Formula  System  Functional  Remark  Result
atomic oxygen adsorbed as a layer on Ru(0001)  A = 1.02 nm²  harmonic free energies on rev-vdW-DF2  rough, and ignores reactions; a lower bound, as no denser layer was counted  equilibrium coverage (200 °C, under 10 Pa of O2) 15.7 per nm²; equilibrium coverage (300 °C, under 10 Pa of O2) 15.7 per nm²; equilibrium coverage (400 °C, under 10 Pa of O2) 15.7 per nm²
adlayer of iodine atoms on the Ni/Si-terminated NiSi(010) slab (bulk lattice parameters b < a < c)  A = 1.16 nm²  harmonic free energies on optB88-vdW//rev-vdW-DF2  not checked against measurements; rough, and ignores reactions  equilibrium coverage (200 °C, under 10 Pa of I2) 6.1 per nm²; equilibrium coverage (300 °C, under 10 Pa of I2) 6.1 per nm²; equilibrium coverage (400 °C, under 10 Pa of I2) 6.1 per nm²
Cl adatom layer on the Si/Ti-terminated TiSi2(131) slab (Strukturbericht C54, bulk lattice parameters a < b < c)  A = 1.11 nm²  harmonic free energies on r2SCAN+rVV10//rev-vdW-DF2  not checked against measurements; rough, and ignores reactions; a lower bound, as no denser layer was counted  equilibrium coverage (200 °C, under 10 Pa of Cl2) 10.9 per nm²; equilibrium coverage (300 °C, under 10 Pa of Cl2) 10.9 per nm²; equilibrium coverage (400 °C, under 10 Pa of Cl2) 10.0 per nm²
NH3-covered Ir(211)  A = 1.09 nm²  harmonic free energies on optB88-vdW//rev-vdW-DF2  rough, and ignores reactions  equilibrium coverage (200 °C, under 10 Pa of NH3) 0.9 per nm²; equilibrium coverage (300 °C, under 10 Pa of NH3) 0.9 per nm²; equilibrium coverage (400 °C, under 10 Pa of NH3) 0.0 per nm²
NH3-covered Rh(211)  A = 1.07 nm²  harmonic free energies on optB88-vdW//rev-vdW-DF2  rough, and ignores reactions  equilibrium coverage (200 °C, under 10 Pa of NH3) 0.9 per nm²; equilibrium coverage (300 °C, under 10 Pa of NH3) 0.0 per nm²; equilibrium coverage (400 °C, under 10 Pa of NH3) 0.0 per nm²
layer of H adatoms on Si-terminated ZrSi2(021) (lattice parameters c < a < b)  A = 0.92 nm²  harmonic free energies on r2SCAN+rVV10//rev-vdW-DF2  not checked against measurements; rough, and ignores reactions  equilibrium coverage (200 °C, under 10 Pa of H2) 1.1 per nm²; equilibrium coverage (300 °C, under 10 Pa of H2) 1.1 per nm²; equilibrium coverage (400 °C, under 10 Pa of H2) 0.0 per nm²
atomic zinc adsorbed as a layer on Cu(111)  A = 0.9 nm²  harmonic free energies on r2SCAN+rVV10//rev-vdW-DF2  not checked against measurements; rough, and ignores reactions; a lower bound, as no denser layer was counted  equilibrium coverage (200 °C, under 10 Pa of Zn) 17.7 per nm²; equilibrium coverage (300 °C, under 10 Pa of Zn) 17.7 per nm²; equilibrium coverage (400 °C, under 10 Pa of Zn) 17.7 per nm²
Si-terminated CoSi2(111) with an adlayer of NH3  A = 1.12 nm²  harmonic free energies on rev-vdW-DF2  not checked against measurements; rough, and ignores reactions  equilibrium coverage (200 °C, under 10 Pa of NH3) 0.0 per nm²; equilibrium coverage (300 °C, under 10 Pa of NH3) 0.0 per nm²; equilibrium coverage (400 °C, under 10 Pa of NH3) 0.0 per nm²
NH3 adsorbed on Co/Si-terminated CoSi(100)  A = 1.17 nm²  harmonic free energies on RPBE//rev-vdW-DF2  not checked against measurements; rough, and ignores reactions  equilibrium coverage (200 °C, under 10 Pa of NH3) 0.0 per nm²; equilibrium coverage (300 °C, under 10 Pa of NH3) 0.0 per nm²; equilibrium coverage (400 °C, under 10 Pa of NH3) 0.0 per nm²
layer of Br atoms adsorbed on Sc/Si-terminated ScSi(010) (lattice constants c < a < b)  A = 1.16 nm²  harmonic free energies on optB88-vdW//rev-vdW-DF2  not checked against measurements; rough, and ignores reactions  equilibrium coverage (200 °C, under 10 Pa of Br2) 6.9 per nm²; equilibrium coverage (300 °C, under 10 Pa of Br2) 6.9 per nm²; equilibrium coverage (400 °C, under 10 Pa of Br2) 6.9 per nm²
atomic fluorine adsorbed as a layer on Pt(111)  A = 1.29 nm²  harmonic free energies on r2SCAN+rVV10//rev-vdW-DF2  rough, and ignores reactions  equilibrium coverage (200 °C, under 10 Pa of F2) 14.8 per nm²; equilibrium coverage (300 °C, under 10 Pa of F2) 14.8 per nm²; equilibrium coverage (400 °C, under 10 Pa of F2) 14.8 per nm²
I/MoSi2(110) (atomic adlayer, tetragonal substrate, Mo/Si termination)  A = 1.25 nm²  harmonic free energies on optB88-vdW//rev-vdW-DF2  not checked against measurements; rough, and ignores reactions  equilibrium coverage (200 °C, under 10 Pa of I2) 5.6 per nm²; equilibrium coverage (300 °C, under 10 Pa of I2) 5.6 per nm²; equilibrium coverage (400 °C, under 10 Pa of I2) 5.6 per nm²
H-covered RuAl(110) surface with Al/Ru termination (atomic H adlayer)  A = 1.01 nm²  harmonic free energies on r2SCAN+rVV10//rev-vdW-DF2  not checked against measurements; rough, and ignores reactions  equilibrium coverage (200 °C, under 10 Pa of H2) 7.9 per nm²; equilibrium coverage (300 °C, under 10 Pa of H2) 7.9 per nm²; equilibrium coverage (400 °C, under 10 Pa of H2) 7.9 per nm²
I adlayer on the Si-terminated NiSi2(111) surface  A = 1.15 nm²  harmonic free energies on optB88-vdW//rev-vdW-DF2  not checked against measurements; rough, and ignores reactions; a lower bound, as no denser layer was counted  equilibrium coverage (200 °C, under 10 Pa of I2) 7.8 per nm²; equilibrium coverage (300 °C, under 10 Pa of I2) 7.8 per nm²
atomic oxygen adsorbed as a layer on Co(0001)  A = 0.85 nm²  harmonic free energies on r2SCAN+rVV10//rev-vdW-DF2  not checked against measurements; rough, and ignores reactions; a lower bound, as no denser layer was counted  equilibrium coverage (200 °C, under 10 Pa of O2) 18.8 per nm²; equilibrium coverage (300 °C, under 10 Pa of O2) 18.8 per nm²; equilibrium coverage (400 °C, under 10 Pa of O2) 18.8 per nm²
an adlayer of atomic O on Si-terminated Mo5Si3(110)  1.01 nm² cell  harmonic free energies on RPBE//rev-vdW-DF2  not checked against measurements; rough, and ignores reactions; a lower bound, as no denser layer was counted  equilibrium coverage (200 °C, under 10 Pa of O2) 23.9 per nm²; equilibrium coverage (300 °C, under 10 Pa of O2) 23.9 per nm²; equilibrium coverage (400 °C, under 10 Pa of O2) 23.9 per nm²